DFT results

Q: What does LAK on r2SCAN geometries give for a Ga atom (bonded to 4 O; 3.84 Å from the defect) at interstitial H (charge -1; as a hydroxyl; nearest metals Zn at 2.5 Å, In at 2.7 Å, Ga at 2.9 Å, In at 3.0 Å and In at 3.0 Å) in amorphous InGaZnO4 quenched at 270 K/ps (remark: such values missed their lab check; a learned potential made the glass; it may ionize in a larger cell; metals trap two of the electrons, and in HSE06 such forms are almost never as stable as charge +1)?
A: The quadrupole coupling C_Q of ⁷¹Ga is 14.8 MHz.